Simulation summary

When amorphous As35Sb14Se51 is calculated with r2SCAN+D3 (remark: a learned potential made the glass), the formation energy is -0.058 eV/atom. When melt-quenched amorphous (SiO2)0.773(Ta2O5)0.227 is calculated with DFT-r2SCAN (remark: a learned potential made the glass), the formation energy is -2.920 eV/atom. When melt-quenched amorphous Si0.37Al0.36Sc0.27O1.123N0.374 is calculated with DFT-r2SCAN (remark: a learned potential made the glass), the formation energy is -2.680 eV/atom. We ran DFT-r2SCAN on melt-quenched amorphous Si0.56Ta0.22Y0.22O1.381N0.413 (remark: a learned potential made the glass) and found that its formation energy is -2.606 eV/atom. When melt-quenched amorphous As46S54 (at.%) is calculated with r2SCAN+D3 (remark: a learned potential made the glass), the formation energy is -0.052 eV/atom. We ran DFT-r2SCAN on melt-quenched amorphous Si0.91Mg0.09O1.036N0.583 (remark: a learned potential made the glass) and found that its formation energy is -2.131 eV/atom. We ran DFT-r2SCAN on melt-quenched amorphous Si0.68Mg0.32O1.264N0.277 (remark: a learned potential made the glass) and found that its formation energy is -2.539 eV/atom. We ran r2SCAN+D3 on melt-quenched amorphous Ge19Te81 (at.%) (remark: a learned potential made the glass) and found that its formation energy is 0.072 eV/atom. We ran DFT-r2SCAN on melt-quenched amorphous (SiO2)0.788(La2O3)0.158(Ta2O5)0.055 (remark: a learned potential made the glass) and found that its formation energy is -3.129 eV/atom. When melt-quenched amorphous (SiO2)0.744(Al2O3)0.163(SrO)0.093 is calculated with DFT-r2SCAN (remark: a learned potential made the glass), the formation energy is -3.003 eV/atom. We ran DFT-r2SCAN on melt-quenched amorphous (SiO2)0.925(Sc2O3)0.075 (remark: a learned potential made the glass) and found that its formation energy is -2.992 eV/atom. We ran r2SCAN+D3 on melt-quenched amorphous Si18Te20.5Se61.5 (at.%) (remark: a learned potential made the glass) and found that its formation energy is -0.172 eV/atom. When melt-quenched amorphous Si0.6Sr0.4O1.415N0.123 is calculated with DFT-r2SCAN (remark: a learned potential made the glass), the formation energy is -2.937 eV/atom. When melt-quenched amorphous Ge23Sb11Te66 (at.%) is calculated with r2SCAN+D3 (remark: a learned potential made the glass), the formation energy is 0.038 eV/atom. When melt-quenched amorphous Si0.59Al0.41O1.373N0.281 is calculated with DFT-r2SCAN (remark: a learned potential made the glass), the formation energy is -2.608 eV/atom. We ran DFT-r2SCAN on melt-quenched amorphous (SrO)0.543(SiO2)0.301(Al2O3)0.116(Y2O3)0.04 (remark: a learned potential made the glass) and found that its formation energy is -3.208 eV/atom. We ran r2SCAN+D3 on melt-quenched amorphous As40Sb12S48 (at.%) (remark: a learned potential made the glass) and found that its formation energy is -0.064 eV/atom. When melt-quenched amorphous Si0.4Y0.4La0.2O1.258N0.295 is calculated with DFT-r2SCAN (remark: a learned potential made the glass), the formation energy is -3.075 eV/atom. When melt-quenched amorphous Ge30Sb13Se44.5S12.5 (at.%) is calculated with r2SCAN+D3 (remark: a learned potential made the glass), the formation energy is -0.175 eV/atom. We ran r2SCAN+D3 on melt-quenched amorphous Ge26Sb6Se34S34 (at.%) (remark: a learned potential made the glass) and found that its formation energy is -0.221 eV/atom. When melt-quenched amorphous Ge35Sb7Te58 (at.%) is calculated with r2SCAN+D3 (remark: a learned potential made the glass), the formation energy is 0.033 eV/atom. We ran r2SCAN+D3 on amorphous Ga15Se85 (remark: a learned potential made the glass) and found that its formation energy is -0.142 eV/atom. We ran r2SCAN+D3 on melt-quenched amorphous Ge9As8Se83 (at.%) (remark: a learned potential made the glass) and found that its formation energy is -0.014 eV/atom. When melt-quenched amorphous La0.56Si0.44O1.451N0.179 is calculated with DFT-r2SCAN (remark: a learned potential made the glass), the formation energy is -3.189 eV/atom. We ran DFT-r2SCAN on melt-quenched amorphous Si0.88Mg0.12O1.102N0.519 (remark: a learned potential made the glass) and found that its formation energy is -2.223 eV/atom. When amorphous Si70La30 oxide is calculated with DFT-r2SCAN (remark: a learned potential made the glass), the formation energy is -3.160 eV/atom. When amorphous Ge17Sb17Te66 is calculated with r2SCAN+D3 (remark: a learned potential made the glass), the formation energy is 0.023 eV/atom. We ran DFT-r2SCAN on melt-quenched amorphous (SiO2)0.93(Ta2O5)0.07 (remark: a learned potential made the glass) and found that its formation energy is -2.923 eV/atom. When melt-quenched amorphous Si0.63La0.2Al0.17O0.907N0.605 is calculated with DFT-r2SCAN (remark: a learned potential made the glass), the formation energy is -2.331 eV/atom. When amorphous Si39La36Sc25 oxynitride with 30% N is calculated with DFT-r2SCAN (remark: a learned potential made the glass), the formation energy is -2.805 eV/atom. When melt-quenched amorphous Al0.63Si0.37O1.225N0.306 is calculated with DFT-r2SCAN (remark: a learned potential made the glass), the formation energy is -2.606 eV/atom. When melt-quenched amorphous Si0.84Ta0.16O1.04N0.693 is calculated with DFT-r2SCAN (remark: a learned potential made the glass), the formation energy is -2.039 eV/atom.